First-principles data

crystal	space group	case	functional	remark	result
thermal ALD of Ru on Ru(0001) from Ru(cymene)(chd), then CH3OH	-	doses: 10 Pa for 2 s then 100 Pa for 10 s, with 5 s purges, chd: 1,3-cyclohexadiene, cymene: p-cymene	a mean-field microkinetic model on rev-vdW-DF2 (worse than guessing on published processes)	this model missed its lab check; the model has no sink for the precursor's carbon, so any that stays limits growth; no growth of Ru, with solid C favoured; that may be false, as this functional puts deposition too far uphill	net Ru growth per cycle (100 °C) 0.00 atoms/nm²; net Ru growth per cycle (200 °C) 0.00 atoms/nm²; net Ru growth per cycle (300 °C) 0.00 atoms/nm²; net Ru growth per cycle (400 °C) 0.00 atoms/nm²
organosilicate glass (SiCOH) with 25% of the bridging O atoms replaced by CH$_2$ (Si$_{32}$C$_{16}$O$_{48}$H$_{32}$ supercell)	-	reaction Si-C + NH3 → Si-NH2 + H-C of one molecule with one Si-C bond, mean over 3 typical bonds	r2SCAN on r2SCAN+rVV10 geometries	the same calculation in r2SCAN+rVV10 missed its lab check on reaction energies; the glass is a bond-switching model	reaction energy (from the free gas and the empty glass, negative if favourable) 0.41 eV
free-standing (201) slab of antipolar orthorhombic (Pbca) HfO$_2$ with 3 cation layers	-	indexed on a 10.0 × 5.2 × 5.0 Å cell, bare	HSE06 on r2SCAN+rVV10 geometries	not checked against measurements; the film left that phase as it relaxed, and what it became depends on the search; the k-mesh can miss a band edge	ionisation energy (mean of both faces) 7.62 eV; electron affinity (mean of both faces) 2.06 eV; calculated band gap (counting any surface states) 5.56 eV
gallium arsenide	F$\bar{4}$3m	Sc on Ga's site at the extrinsic stacking fault on (111), charge 0, relative to its site in the bulk	r2SCAN (VASP)	not checked against measurements	site energy (1.2 Å from the fault's middle towards the anion face, in cubic stacking) -0.071 eV; site energy (2.0 Å from the fault's middle towards the cation face, in hexagonal stacking) -0.058 eV; site energy (4.5 Å from the fault's middle towards the anion face, in hexagonal stacking) -0.062 eV; site energy (5.3 Å from the fault's middle towards the cation face, in cubic stacking) -0.066 eV; site energy (8.6 Å from the fault's middle towards the cation face, in cubic stacking) -0.001 eV
gaseous TaCl5(NH3)⁻	-	doublet, anion of: amminepentachlorotantalum	ωB97X-D3(BJ)	-	Hirshfeld charge on the Ta atom 0.37 e; least positive Hirshfeld charge on one Cl atom -0.35 e; most positive Hirshfeld charge on one Cl atom -0.27 e; Hirshfeld charge on the ammine ligand 0.20 e; Hirshfeld spin population on the Ta atom 0.77; lowest Hirshfeld spin population on one Cl atom 0.02
amorphous SiO2 with 4.1 OH per nm²	-	N,N-dimethylaniline adsorbed, 1.45 nm² cell	transition-state theory on r2SCAN+rVV10	not checked against measurements; one patch of a glass that a learned potential made; the slab has a lower form	Arrhenius activation energy of molecular desorption (250 °C) 0.98 eV; log10 of the prefactor of molecular desorption in s⁻¹ (250 °C) 17.6; log10 of the rate constant of molecular desorption in s⁻¹ (150 °C) 5.9; log10 of the rate constant of molecular desorption in s⁻¹ (250 °C) 8.1; log10 of the rate constant of molecular desorption in s⁻¹ (350 °C) 9.6; log10 of the rate constant of molecular desorption in s⁻¹ (450 °C) 10.7
RuCp adsorbed on Al-terminated RuAl(100)	-	-	rev-vdW-DF2	-	shortest bond from adsorbate Ru to surface Al 2.50 Å; shortest bond from adsorbate Ru to surface Ru 2.94 Å; longest Ru-C bond length within the adsorbate 2.27 Å; longest C-C bond length within the adsorbate 1.44 Å
SiMe3Cl adsorbed on hydroxylated wurtzite ZnO(0001), with 5.6 bridging OH per nm²	-	coverage 0.92 per nm², intact	r2SCAN+rVV10	the slab has an unscreened polarization field; at best metastable, as a reacted form is lower in r2SCAN+rVV10	deformation energy of the surface 0.01 eV; deformation energy of the adsorbate 0.01 eV; interaction energy of the deformed adsorbate and surface -0.66 eV; nonlocal dispersion term of the adsorption energy -0.36 eV
Te-doped polar orthorhombic HfO$_2$ (Pca2₁) with Te on 3.12% of cation sites	-	stress-free, one quasi-random Hf31TeO64 cell	r2SCAN+rVV10	not checked against measurements	lattice constant a 5.243 Å; lattice constant b 5.026 Å; lattice constant c 5.049 Å
Σ3 (111)[1-10] symmetric tilt grain boundary in CsCl-type IrAl	-	pulled along its normal at 0 K with the lateral lattice held, 32-site bicrystal 4.2 Å across at its narrowest with boundaries 14 Å apart, 450 eV cutoff, strain counted from the clean bicrystal's length, tension positive	RPBE	-	normal stress (at 15.75% strain) 25.2 GPa
amorphous In-Ga-Zn oxide (In:Ga:Zn = 3:1:1)	-	O atom (bonded to 2 In and 2 Zn; 3.87 Å from the defect) at interstitial H (charge -1; as a hydroxyl; nearest metals In at 2.5 Å, Zn at 2.7 Å, In at 2.7 Å, In at 2.8 Å and Zn at 3.1 Å)	HSE06 on r2SCAN geometries	such values missed their lab check; a learned potential made the glass; it may ionize in a larger cell; metals trap two of the electrons, and in HSE06 such forms are almost never as stable as charge +1	quadrupole coupling C_Q of ¹⁷O 2.92 MHz
free-standing (001) slab of tetragonal (P42/nmc) Hf$_{0.5}$Zr$_{0.5}$O$_2$ with 6 cation layers	-	indexed on a 3.6 × 3.6 × 5.2 Å cell, Hf and Zr in alternate planes, with 1 NH3 taken up on each face per 26 Å² cell	r2SCAN+rVV10	not checked against measurements; the film left that phase as it relaxed, and what it became depends on the search	excess energy per surface area (mean of both faces, relative to the crystal and free NH3 at 0 K) 0.703 J/m²; energy relative to the bulk monoclinic (P21/c) phase and free NH3 at 0 K 281.9 meV per cation; energy change from the bare film (per NH3 taken up, negative if favorable) -1.599 eV
low-density amorphous InGaZnO$_4$ (5.53 g/cm³) containing one interstitial O$_2$ molecule	-	at a site beside a void where it rests at charge 0 as a triplet O2 molecule, with O bonded to no metal, and O bonded to no metal	HISS	a learned potential made the glass; not checked against measurements, and a related check on crystals missed; one site in one model	effective correlation energy U 0.36 eV
Mg_Si defect in the topmost plane of the Si-terminated (111) surface of NiSi$_2$	-	-	rev-vdW-DF2	this method missed its lab check on pure metals	substitution energy (Mg taken from solid Mg, Si returned to solid Si) -0.50 eV; segregation energy (from the like site 4.6 Å deep, negative if this site is favored) -0.12 eV
gas-phase reaction AuCl(NCMe) → AuCl + MeCN	-	NCMe: acetonitrile	ωB97M-V//PBE0-D3(BJ)	this method missed its lab check	bond dissociation enthalpy at 298 K 166.6 kJ/mol; Gibbs energy of reaction at 298 K and 1 bar 121 kJ/mol; Gibbs energy of reaction at 500 K and 1 bar 89 kJ/mol; Gibbs energy of reaction at 700 K and 1 bar 58 kJ/mol
aqueous Si–Si hydrolysis of the silicon model cluster SiH(SiH$_3$)(OH)–SiH$_3$	-	3 further explicit waters, in pure water, associative path	DLPNO-CCSD(T)/CBS//B3LYP-D4 plus ωB97M-V/SMD solvation	this method missed its lab check; in ωB97M-V/SMD it lies below a neighboring minimum, so is no barrier from that side	Gibbs energy of the first transition state relative to the separated reactants (Si-O forms and 2 H transfers, 25 °C) 102.0 kJ/mol
monoclinic ZrO2	P21/c	Cl on O's site, in its lowest form at each charge	hybrid DFT (HSE06)	not checked against measurements	change in formation energy at a hydrostatic volume change of -1.5% (charge -1, Fermi level at the valence band top) 129 meV; change in formation energy at a hydrostatic volume change of +1.5% (charge -1, Fermi level at the valence band top) -146 meV; change in formation energy at -2% biaxial strain in the (001) plane (charge -1, Fermi level at the valence band top) 689 meV; change in formation energy at +2% biaxial strain in the (001) plane (charge -1, Fermi level at the valence band top) -574 meV; change in formation energy at -1% strain under uniaxial stress along [100] (charge -1, Fermi level at the valence band top) 57 meV; change in formation energy at +1% strain under uniaxial stress along [100] (charge -1, Fermi level at the valence band top) -68 meV
the reaction CN* → C* + N* on Ni(111)	-	-	rev-vdW-DF2	not checked against measurements	reaction energy (each species adsorbed separately) 0.42 eV
wz-AlN:In,Lu with 4.17% In and 4.17% Lu as percentages of all cation sites	-	stress-free, one quasi-random Al44In2Lu2N48 cell	DFT-LDA	the same calculation in r2SCAN+rVV10 missed its lab check	optical permittivity perpendicular to c 4.69; optical permittivity along c 4.90
HfO$_2$ (polar orthorhombic, No. 29) doped with La and Ta on 6.25% and 6.25% of the cation sites respectively	-	stress-free, one quasi-random Hf28La2Ta2O64 cell, uniform polarization reversal with the polar and spacer layers swapping roles	DFT (r2SCAN)	not checked against measurements	energy of the reversed state relative to the start, with the dopants left in place -3.3 meV per formula unit; spontaneous polarization (half the charge switched along c) 50.2 μC/cm²
intermetallic Sr$_2$Au$_6$Ga$_3$	R$\bar{3}$c	r2SCAN structure	LAK	-	product ρλ of resistivity and mean free path (constant mean free path, along a) 26.5 ×10⁻¹⁶ Ω m²; product ρλ of resistivity and mean free path (constant mean free path, along c) 35.2 ×10⁻¹⁶ Ω m²; product ρλ of resistivity and mean free path (constant mean free path, from the conductivity's mean over directions) 28.9 ×10⁻¹⁶ Ω m²
single gas-phase pair of neutral Mg and Ga atoms	-	lowest electronic state found, relative to the separate atoms	scalar-relativistic CCSD(T)	not checked against measurements	interaction energy (0.5 Å apart) 741.8 eV; interaction energy (0.6 Å apart) 435.1 eV; interaction energy (0.7 Å apart) 264.8 eV; interaction energy (0.8 Å apart) 157.5 eV; interaction energy (0.9 Å apart) 95.69 eV; interaction energy (1 Å apart) 60.43 eV
dinickel silicide	Pnma	free-standing 0.7 nm thick (001) film, 12 atomic layers, both faces Ni-terminated and cut 0.64 Å above the next Si layer	DFT (r2SCAN)	this method missed its lab check on elements' work functions	work function 4.75 eV
bare tungsten(110)	-	reaction H2 → H* + H*, 1.13 nm² cell	r2SCAN+rVV10	this method missed its lab check on barriers	transition-state energy (relative to the separated reactants) -0.55 eV